| Crystal | Space group | Theory | Remark | Energy relative to the P63/mmc structure [meV/atom] |
|---|---|---|---|---|
| C | Fd3̄m, #227 | optB86b-vdW | - | 36.71 |
| tetragonal SrTiO₃ | I4/mcm, #140 | DFT-PBEsol | - | -48.37 |
| AgCuN | P6̄m2, #187 | PW91 | doubtful: it includes the strain energy of another functional's geometry | -179.7 |
| tetragonal FeTe | P4/nmm, #129 | rSCAN | doubtful: it includes the strain energy of another functional's geometry | -166.0 |
| MgZn2 | C2/c | DFT-PBEsol | doubtful | 113.3 |
| CuSe | P6₃mc, #186 | MACE-MPA-0 (machine-learned potential) | - | 3.55 |
| cubic BN | - | DFT (LDA) | - | -63.11 |
| rhombohedral InSe | - | DFT (LDA) | doubtful: it includes the strain energy of another functional's geometry | -2.37 |